Computed values

Sr6Ge5N2 in Pmmn, #59 by DFT-r2SCAN → n(Ge 4s) per atom summed over filled states 1.5, normalized first moment of the occupied Ge 4s projected density of states about EF -8.21 eV, n(Ge 4p) per atom summed over filled states 3.3, normalized first moment of the occupied Ge 4p projected density of states about EF -2.29 eV, n(N 2p) per atom summed over filled states 4.6, normalized first moment of the occupied N 2p projected density of states about EF -2.88 eV